First-principles data

Within r²SCAN shifted to the HSE06 gap, Li6TeO6 in R-3 is found to have a zero-frequency electronic refractive index of 1.69, an electronic part of the relative permittivity (ε_el) of 2.87, a refractive index at 589 nm of 1.72, a long-wavelength Δn of 0.004, a birefringence Δn at 589 nm of 0.005 and a reciprocal dispersive power of 49.